First-principles data

Q: What does PBEsol give for In6Se7 [P21/m] (+1% uniaxial strain along [100])?
A: The E_strained − E_unstrained is 0.409 meV per atom and the σ_uniaxial (tensile > 0) is 0.523 GPa.

Q: What does PBE give for AlGaLaO6Y [No. 146] (under biaxial strain of +3% in the (0001) plane)?
A: The volume is 12 A^3/atom.

Task: estimate the PET-OMAD-S (machine-learned potential) result for BiCuTe2 [No. 166] (under 6 GPa pressure).
Answer: volume 24 A^3/atom

Task: estimate the PBE result for CdHgBe2Te4 [P3m1].
Answer: volume 29 A^3/atom